Simulation summary

Compound & Symmetry & Method & Share of polar phonons in the pure crystal's scattering of electrons at 600 K [%] & Ratio of the best axis's peak power factor with electrons at 600 K by AMSET to the worst axis's at that doping & Peak power factor with electrons at 600 K by AMSET along the best axis [μW/(cm K²)] & Conductivity with 10¹⁹ electrons per cm³ at 600 K by AMSET [S/cm] & Mobility with 10¹⁹ electrons per cm³ at 600 K by AMSET [cm²/(V s)] \\
\hline
Li2GeTe3 & Cmc21 & AMSET without the carriers' screening of phonons (r2SCAN's bands fitted to HSE06's, with spin-orbit coupling) & 88 & 2.0 & 10.3 & 18 & 11 \\
Cd$_4$TeSe$_3$ & P$\bar{4}$3m & AMSET without the carriers' screening of phonons (r2SCAN's bands fitted to HSE06's, with spin-orbit coupling) & 97 & 1.0 & 3.9 & 216 & 135 \\
Cd$_3$Te$_2$S & P3m1 & AMSET without the carriers' screening of phonons (r2SCAN's bands fitted to HSE06's, with spin-orbit coupling) & 97 & 1.1 & 3.9 & 160 & 100 \\
Zn2SiTe4 & I-42m & AMSET without the carriers' screening of phonons (r2SCAN's bands fitted to HSE06's, with spin-orbit coupling) & 99 & 1.2 & 7.5 & 34 & 21 \\
Sc$_2$SeS$_2$ & Immm & AMSET without the carriers' screening of phonons (r2SCAN's bands fitted to HSE06's, with spin-orbit coupling) & 97 & 1.6 & 19.8 & 27 & 17 \\
MgZn$_4$Se$_5$ & P3m1 & AMSET without the carriers' screening of phonons (r2SCAN's bands fitted to HSE06's, with spin-orbit coupling) & 96 & 3.4 & 3.8 & 129 & 80 \\
monoclinic Cu$_2$SiS$_3$ & - & AMSET without the carriers' screening of phonons (r2SCAN's bands fitted to HSE06's, with spin-orbit coupling) & 73 & 2.9 & 14.4 & 36 & 22 \\
MgCdTeSe & R3m & AMSET without the carriers' screening of phonons (r2SCAN's bands fitted to HSE06's, with spin-orbit coupling) & 97 & 1.1 & 4.1 & 117 & 73 \\
Mg$_2$TeSe & R3m & AMSET without the carriers' screening of phonons (r2SCAN's bands fitted to HSE06's, with spin-orbit coupling) & 96 & 1.0 & 3.4 & 76 & 47 \\
Ag$_2$MgGeS$_4$ & P$\bar{4}$2m & AMSET without the carriers' screening of phonons (r2SCAN's bands fitted to HSE06's, with spin-orbit coupling) & 94 & 1.0 & 5.8 & 61 & 38 \\